We ran PET-OMat-S (machine-learned potential) on a Cs_Rb center in RbAgF3 (rubidium silver fluoride) (space group I4/mcm, #140) (1 out of 6) and found that its substitution energy is 0.0 eV.
When a V_Zr[0] center (next to 4 C and 2 N) in Zr2CN (space group P4/mmm, #123) (supercell size: 32 atoms) is calculated with r²SCAN, the density of states within about 0.4 eV of the Fermi level is 0.211 states/eV per atom.
When the (11-20) surface plane of SrGe2 (strontium germanide) (space group P-3m1, #164) (thickness t = 4.1 Å) is calculated with PBEsol, the surface energy is 0.7 J/m2.
We ran PBEsol on TiSiGe (100) (space group C2/m, #12) (thickness t = 20.6 Å) and found that its density of states within about 0.2 eV of the Fermi level is 0.342 states/eV per atom.